Simulation summary

Calculations on a (110) film of HfFeRhAl (roughly 9 angstroms thick) with HSE12 yield an electronic DOS in a window of about ±0.2 eV centered on the Fermi energy of 0.214 states/eV per atom, a spin polarization around the Fermi energy of 26.28 % and a max. atomic spin moment ms of 2.648 μ_B.
With SOGGA, we obtain for a sheet of PtOF2 an ionization potential of 8.6 eV.
With MACE-MPA-0 (machine-learned potential), we obtain for a neutral vacancy on the molybdenum sublattice (VMo) in ScMoB2 (Amm2, #38) (28-atom simulation cell, with respect to the elemental phases) a formation enthalpy of 2.7 eV.
Calculations on lead incorporated on the gallium sublattice (PbGa) (site 2 of 2) in Ga3Al4BN8 (Cm, #8) (1/12 substitution) with HSE06 yield a unit-cell parameter a of 9.969 Å, a cell length b of 6.170 Å, a c of 7.289 Å, an average distance from the dopant site to its 4 nearest neighbors of 2.202 Å and a per-atom volume change ΔV/V0 of 1.802 %.
With r2SCAN, we obtain for a neutral In vacancy (site 2 of 2) in InGaAlSb3 (P3m1) (36-atom cell) (remark: doubtful: the moment doesn't fit the electron count, so bands are partly filled on this k-mesh) a total spin magnetic moment of the cell of 0.777 μ_B and a max. atomic spin moment ms of 0.151 μ_B.
Calculations on InGa2AlP4 (Pmm2, #25) with r2SCAN+rVV10 yield a calculated widest DOS gap near the Fermi level EF of 1.772 eV and a calculated gap between the highest occupied and lowest unoccupied levels of 1.772 eV.
With HSE06, we obtain for RuCu6Ni2 (Immm, #71) an electronic DOS in a window of about ±0.4 eV centered on the Fermi energy of 0.327 states/eV per atom, a spin polarization around the Fermi energy of -25.35 % and a max. atomic spin moment ms of 1.407 μ_B.
Calculations on Pd2AuZn (P4/mmm, #123) with HSE06 yield a bulk modulus B of 150 GPa.